Calculations on Bi on the Cd site (BiCd) in CdTe with r2SCAN+rVV10 with HSE06 band edges + a polaron self-interaction correction yield a 0–0 transition energy for hole capture starting from charge state 0 of 1.35 eV, a relaxation energy for hole capture in charge state 0 of 0.54 eV, an average phonon energy ⟨ħω⟩ for hole trapping at a defect of charge 0 of 9 meV, a lower bound on the electron–phonon coupling strength (Huang–Rhys S) for hole capture at defect charge 0 of 62.3, a classical nonradiative hole-trapping barrier (defect charge 0 before capture) of 0.30 eV and a photoluminescence linewidth at 300 K for recombination of a valence-band hole with the defect in charge state 0 of 0.40 eV.

With r2SCAN ΔSCF on r2SCAN+rVV10 geometries, we obtain for a C atom (in C4H10AlO; bonded to 3 H and C; one of 2 alike) of the adsorbed product of the step AlMe2(OiPr) → AlMe(OiPr)* + Me* on bare TiN(100) (coverage 0.86 per nm²) (remark: its lab check passed, but had no case like this; the program warned about the relaxation's electronic state; the product may have lower forms; the hole is probably overscreened in this small cell; a charge-transfer final state, so the main line may lie higher) a binding energy of the C 1s photoemission line (zero at the Fermi level, calibrated using one measured line) of 286.41 eV.

Calculations on the ligand transfer F* + SiCl2(CH3)2 → Cl* + SiFCl(CH3)2, which hands Cl to the added Ga atom (originally bonded to 6 F) on GaF3(01-12) with one added GaF3 unit (2.01 nm² cell) with r2SCAN+rVV10 yield a transition-state Bader charge of the reacting F atom of -0.83 e, a transition-state Bader charge of the reacting Si atom of 2.94 e and a transition-state Bader charge of the reacting Cl atom of -0.60 e.

With HSE06 on r2SCAN geometries, we obtain for an O atom (bonded to 1 In and 2 Ga at 1.83 to 2.24 Å) (the higher in coupling of 2 such) in amorphous In-Ga-O with In:Ga = 1:1 (melt-quench model no. 7, without defects) (remark: such values missed their lab check; a learned potential made the glass) a ¹⁷O quadrupole coupling C_Q (eQV_zz/h) of 5.58 MHz.

With a mean-field microkinetic model on r2SCAN+rVV10//rev-vdW-DF2 (worse than guessing on published processes), we obtain for thermally activated ALD of Ir on iridium (111) with an Ir(hexafluoroacetylacetonato)(CO)2 half-cycle followed by the H2O2 half-cycle (doses: 10 Pa for 2 s then 100 Pa for 10 s, with 5 s purges, hfac: hexafluoroacetylacetonate) (remark: this model missed its lab check; the model has no sink for the precursor's carbon, so any that stays limits growth; no sign that the precursor is stable) an upper temperature limit of the ALD window (scanned from 50 to 400 °C) of 400 °C.

With CCSD(T)//ωB97X-D3(BJ), we obtain for the gas-phase dissociative ionization e⁻ + FeF(CO)3 → Fe(CO)3 + F⁺ + 2 e⁻ (remark: not checked against measurements; some of this molecule's thresholds have a large triples correction; a ground state's spin is unsure; spin-contaminated) a minimum energy thermochemically required for the reaction at 0 K of 21.78 eV.

With r2SCAN+rVV10 with HSE06 band edges, we obtain for an Au interstitial defect (Au(i)) in 2H-MoSe2 (remark: a lower state may be missing; a further charge may be stable) an upper limit of the stable charge-state range of 1 e and a lower limit of the stable charge states of 0.00 e.

Calculations on Bi on the Ti site (BiTi) in anatase TiO2 (overall spin moment 1 μB when the defect charge is 0, 0 μB when it is -1) with r2SCAN (remark: one charge is never the lowest (negative U); the host also self-traps holes; from an extrapolated curve; such barriers missed their lab check, and real ones can be far lower) yield a classical thermal barrier for hole capture from the 1D configuration-coordinate model, starting charge state -1 of 0.32 eV.

With rev-vdW-DF2//r2SCAN+rVV10, we obtain for the etch step *Ga + *NH2 + HF(g) → *Ga-F + NH3(g) (HF turning NH2 into NH3; once the site has reacted with 1 HF) on GaN(10-10) surface with one terminal Ga-F bond per top-layer Ga and one terminal N-H bond per top-layer N (0.99 nm² surface cell) (remark: not checked against measurements) an adsorption energy E_ads before reaction (negative = exothermic) of -0.55 eV, a ΔE_rxn with reactants and products at infinite separation of -0.08 eV, a reaction energy ΔE at the most favourable site found (isolated reactants to isolated products) of -0.43 eV and an energy change on forming the adsorbed products from the separated reactants of -0.59 eV.

With B3LYP-D4/C-PCM, we obtain for the third TS in the aqueous hydrolytic cleavage of the Si-N bond of Si(CH2SiH3)(OH)2-NHSiH3 (a cluster model of SiCN) with NH3 as helper (3 further explicit waters, etchant at 1 mol/L, associative path; at this point: Si-N breaks) a Si-N bond distance (bond to the leaving group) of 2.386 Å and an unsigned wavenumber of the imaginary mode of 111 1/cm.

Calculations on the elementary step MoBr4* → MoBr3* + Br* on Al-covered Mo(110) with 14.3 preadsorbed Al atoms per nm² (surface cell area 1.12 nm²) with r2SCAN+rVV10//rev-vdW-DF2 (remark: the same calculation in rev-vdW-DF2 missed its lab check on clean surfaces' barriers) yield a saddle-point energy with respect to the gaseous reactant of -3.64 eV.

Calculations on the first transition state in the aqueous cleavage of the Ga-O bond of Ga(OH)2(H2O)-OGa(OH)2(H2O) (a cluster model of Ga2O3) by HF with H3O⁺ (3 further explicit waters, etchant at 1 mol/L, its parts already together, a path on which the metal first binds the new group; at this point: Ga-F forms) with ωB97M-V/SMD//B3LYP-D4 yield a WBI of the forming Ga–F bond of 0.15.

With HSE06 on r2SCAN geometries, we obtain for the recoil ejection of HfF from the surface of amorphous HfO2 slab, bare before O was replaced by 2 F at 2.5 per nm² (outward normal kick, whole HfF moiety, anchored by 2 Hf-O and 2 Hf-F bonds, Hf 1.83 Å below the highest atom, 1.19 nm² cell, 0 K) (remark: not checked against measurements; a learned potential made the glass) a ΔE for removal of neutral HfF to infinity (all atoms frozen) of 19.74 eV.

With optB88-vdW//rev-vdW-DF2, we obtain for the reaction HCl* + O* → OH* + Cl* on Ru(0001) precovered with 9.8 O per nm² (surface cell area 1.02 nm²) (remark: not checked against measurements) a reaction energy for separately adsorbed reactants and products of -0.65 eV.

Calculations on Sc–O bond cleavage in ScCl2(H2O)-OSc(OH)2(H2O) (a cluster model of Sc2O3) by HF together with H3O⁺ in aqueous solution (reactants plus 3 explicit H2O, preformed etchant complex conc. 1 M, incoming group attaches to the metal first) with ωB97M-V/C-PCM//B3LYP-D4 (remark: this method missed its lab check; the change with temperature is unreliable; the metal has fewer neighbors than in many solids, so may react far more easily than its film; the metal may hold too few waters; ωB97M-V's barriers on metals are below measured ones; forms with a further bridge, which can be much lower, were left out) yield a log10 of the reaction rate per bond in 1/s from the Eyring equation at 80 °C with the preassociated etchant complex at 1 M of 7.6.

With LAK on r2SCAN geometries, we obtain for an O atom (bonded to 3 In; 3.19 Å from the defect) at interstitial H (charge -1; as a hydroxyl; nearest metals Zn at 2.3 Å, Zn at 2.5 Å, In at 2.8 Å, Zn at 3.3 Å and In at 3.3 Å) in amorphous In-Zn-O with In:Zn = 1:1 (remark: such values missed their lab check; a learned potential made the glass; it may ionize in a larger cell; metals trap two of the electrons, and in HSE06 such forms are almost never as stable as charge +1) a ¹⁷O quadrupole coupling C_Q (eQV_zz/h) of 4.75 MHz.

Calculations on a C atom (bonded to H, N and C; one of 2 alike) of intact adsorbed pyridine on dimerized (100) surface of Si0.5Ge0.5 with (2×1) periodicity and one chlorine atom adsorbed on each dimer atom (adsorbed at a surface density of 0.82 × 10¹⁴ per cm²) with PBEsol ΔSCF on r2SCAN+rVV10 geometries (remark: not checked against measurements; one random arrangement of the alloy; a bond of the surface opens; less sure, as electrons probably drifted into a level that the hole pulls down) yield a core-level C 1s binding-energy shift relative to C bonded to H, N and C in gaseous pyridine of 0.39 eV.

Calculations on a Zn atom (neighbours O at 1.90, 1.93, 1.95 and 2.36 Å; H at 1.74 Å; nearest metal Ga at 2.96 Å; 1.74 Å from the defect) at an O vacancy holding two H (charge +1; as two H on metals; the missing O was bonded to 2 Ga and 1 Zn; nearest metals Ga at 1.8 Å, Ga at 2.2 Å, Zn at 2.3 Å, Ga at 2.9 Å and Ga at 3.2 Å) in amorphous Ga-Zn-O with Ga:Zn = 5:1 with r2SCAN (remark: a learned potential made the glass; the structure isn't a minimum in HSE06; the isotropic part lacks core polarization; this form is never the stable one in HSE06) yield an isotropic ⁶⁷Zn hyperfine coupling constant of -42.6 MHz, a principal ⁶⁷Zn hyperfine coupling constant of smallest magnitude of -16.7 MHz, an intermediate-magnitude principal component of the zinc-67 hyperfine interaction of -52.9 MHz and a ⁶⁷Zn hyperfine principal value (largest in magnitude) of -58.2 MHz.

Calculations on a Ge vacancy near the interface of SiO2 on Si0.5Ge0.5(001) strained to Si (2.0 Å into the Si0.5Ge0.5 from interface 2, at a site bonded to 1 Ge + 3 Si) with HSE06 (remark: one site in one model; the defect moves or rebonds away from this site) yield a spin-only total magnetic moment of the supercell, charge state -1 of 1 Bohr magnetons, a nearest Si–Si spacing across the vacancy for q = -1 of 2.38 Å and a largest atomic Hirshfeld spin population, on Si, charge state -1 of 0.50 Bohr magnetons.

With HSE06 on r2SCAN geometries, we obtain for a Zn atom (bonded to 4 O; 3.82 Å from the defect) at an O vacancy (charge +2; the missing O was bonded to 2 In and 1 Zn; nearest metals Zn at 2.1 Å, In at 2.4 Å, In at 2.8 Å, Zn at 3.1 Å and Zn at 3.1 Å) in amorphous In-Ga-Zn oxide (In:Ga:Zn = 2:1:3) (remark: such values missed their lab check; a learned potential made the glass; includes a lasting rearrangement of the glass) a ⁶⁷Zn C_Q of -16.1 MHz.

With r2SCAN, we obtain for an O atom (bonded to 2 In and 2 Ga; 2.88 Å from the defect) at an O vacancy holding two H (charge 0; as two H on metals; the missing O was bonded to 2 Ga; nearest metals Ga at 1.7 Å, Ga at 1.9 Å, Ga at 2.6 Å, In at 3.4 Å and In at 3.5 Å) in amorphous In-Ga-O with In:Ga = 1:2 (remark: such values missed their lab check; a learned potential made the glass; includes a lasting rearrangement of the glass; the sign means little, as η is near 1) a ¹⁷O quadrupole coupling C_Q (eQV_zz/h) of -2.53 MHz and a quadrupolar asymmetry of 0.96.

Calculations on the aqueous oxidation of the Si-Si bond of SiH(NH2)2-SiH3 (a cluster model of silicon-rich nitride) by HO2⁻ (stepwise oxidation mechanism, 3 additional explicit waters, etchant concentration 1 mol/L) with ωB97M-V/C-PCM//B3LYP-D4 (remark: this method missed its lab check; the change with temperature is unreliable; probably overstates the barrier, as another protonated group would leave first) yield a per-bond log10 TST rate (rate in s⁻¹) for 1 M etchant at T = 80 °C of 7.1.

With HSE06, we obtain for the Zr–vacancy complex (ZrGa–VGa) in monoclinic Ga2O3 (Ga sites with 4 O ligands, mean bond length 1.84 Å, and 4 O ligands, mean bond length 1.84 Å, net spin moment 1 μB when the charge is -1 and 0 μB when it is -2, metastable geometry at charge -1) (remark: it has rearranged away from the named sites; one charge is never the lowest (negative U); such values missed their lab check) a relaxation energy in charge state -1, from the equilibrium geometry of charge state -2 of 1.09 eV, an electron–phonon coupling strength (Huang–Rhys factor) in charge state -1, from the geometry of charge state -2 of 28, an effective vibrational energy ħΩ of the charge -1 state along the -1/-2 configuration coordinate of 33 meV, a relaxation energy in charge state -2, from the equilibrium geometry of charge state -1 of 1.36 eV, an electron–phonon coupling strength (Huang–Rhys factor) in charge state -2, from the geometry of charge state -1 of 32 and an effective vibrational energy ħΩ of the charge -2 state along the -1/-2 configuration coordinate of 37 meV.

With PBEsol on r2SCAN+rVV10 geometries, we obtain for an unsupported (001) nanosheet comprising 6 cationic layers of orthorhombic Pca21-ZrO2 (P ∥ c, 1×2 lateral cell, 2 OH⁻ on the positive end and 2 H⁺ on the negative end, 1 Zr replaced by La with 1 H_i per 53 Å² cell, dopants in cation layer 1 counted from the negative face) (remark: not checked against measurements) a ΔE_sol (host + hexagonal La2O3 + H2O → doped host + monoclinic ZrO2) of -1.928 eV per La.

With r2SCAN, we obtain for crystalline silicon (Fd-3m) with 7.7×10²⁰ cm⁻³ of selenium impurities occupying 1.56% of the lattice sites (non-SOC calculation, ordered array of neutral impurities, host at its undoped r2SCAN lattice constants) (remark: not checked against measurements; its carriers are neither clearly free nor bound) a change in VBM energy due to doping, with the host atom cores as reference of -0.095 eV, an unfolded spectral weight of the valence band maximum of 97 % and a Se contribution to the valence band maximum of 1.9 %.

Calculations on Zn on the Pt site (ZnPt) in cubic PtAl2 (space group #225) (Δμi ≤ 0 and vacancy E_f ≥ 0 as the only bounds on the rich limits, no limits from other compounds) with optB86b-vdW on r2SCAN geometries (remark: not checked against measurements) yield a Zn impurity formation energy in the Pt-rich limit, referenced to bulk Zn of 2.42 eV and a Zn impurity formation energy in the Al-rich limit, referenced to bulk Zn of -0.24 eV.

Calculations on the reaction Si-O + H2S → Si-SH + H-O of one molecule with one Si-O bond in Si2N2O in non-crystalline form (lowest value found among bonds of this type) with rev-vdW-DF2 on r2SCAN+rVV10 geometries (remark: barely checked against measurements; a learned potential made the glass; probably about 0.2 eV too low, to judge by coupled cluster on molecules; the attacked bond doesn't fully break) yield a TS energy (relative to the isolated molecule and bare glass) of 0.61 eV.

Calculations on the band of the bend of OH bonded to three Y (the higher in wavenumber of 2 such; one mode per cell) at the reacting site before the step O-H* + SiMe3(NMe2) → O-SiMe3* + HNMe2 on Y2O3(111) (bixbyite, hydroxylated, 3.1 bridging OH/nm²) (cell area 1.9 nm²) with r2SCAN+rVV10 (remark: such values missed their lab check in r2SCAN+rVV10) yield a harmonic vibrational frequency of 572 1/cm and a harmonic freq. (deuterated, H → D) of 423 1/cm.

Calculations on Rh on Ti's site in tetragonal SrTiO3 (space group I4/mcm) (charge 0, spin 1/2, about C1 symmetry, nucleus: O with 1 Rh at 1.93 Å, 1 Ti at 2.02 Å and 3 Sr at 2.65 to 2.75 Å, 1.93 Å from the atom with the most spin) with HSE06 (remark: some of the distortion may be the host's own) yield a l = 1 component of the spin population in the atom's PAW sphere of 0.083 electrons.

With r2SCAN, we obtain for the S–Cu complex (S(O)–Cu(i)) in low quartz (SiO2) (ground-state structure at each charge state q) (remark: not checked against measurements) a minimum eigenvalue of the elastic dipole tensor P(q = +1), electron chemical potential at the VBM (positive for a defect that expands the host) of 3.3 eV, a P2 (principal elastic dipole components ordered P1 ≤ P2 ≤ P3, positive = expansive), q = +1, EF = E_VBM of 6.2 eV and a largest principal value of the elastic dipole tensor in charge state +1 with the Fermi level at the VBM (positive for lattice expansion) of 11.8 eV.

With r2SCAN on HSE06 geometries, we obtain for In on the Sn site (InSn) in rutile SnO2 (space group #136) (charge 0, spin 1/2, about Cs symmetry, nucleus: In with 6 O at 2.09 to 2.29 Å, part of the defect, 2.29 Å from the atom with the most spin) (remark: the isotropic part lacks core polarization) a Fermi contact hyperfine parameter a of ¹¹⁵In of -52.1 MHz and a ¹¹⁵In dipolar hyperfine coupling T (A∥ = A_iso + 2T) of -1.54 MHz.

Calculations on the reaction Rh(cod)(Cp)* → Rh(cyclo[CCHCHCHCH])(cod)* + H* on Rh(211) precovered with 11.2 H per nm² (1.78 nm² cell, cod: 1,5-cyclooctadiene) with r2SCAN+rVV10//rev-vdW-DF2 (remark: the same calculation in rev-vdW-DF2 missed its lab check on clean surfaces' barriers; an adsorbate's ring lies on the surface, and has nearly left its metal; the slab's lower magnetic state isn't used) yield an activation barrier relative to the adsorbed reactant of 1.08 eV.